We ran r²SCAN on cubic Ni₂CuZn (Fm-3m) and found that its volume is 11.2 Å³/atom. We ran r²SCAN on monoclinic BeB₃O₅F (Pc) and found that its density is 2.96 g/cm³ and its cohesive energy is 6.47 eV/atom.